Calculated properties

Q: What does PBE+D3(BJ) give for wurtzite ZnS (P63mc)?
A: The calculated min. direct gap is 2.238 eV.
When it is measured, the band gap is 3.91 eV (2H, 2 K, gap at Gamma).